First-principles data

P at the Σ11 (113)[1-10] symmetric tilt grain boundary in fcc Cu, one solute atom per 0.85 nm² by DFT-PBEsol (remark: the same calculation in r2SCAN missed its lab check) → segregation energy at the most stable site, relative to a substitutional site in bulk Cu (negative = favorable segregation) -0.23 eV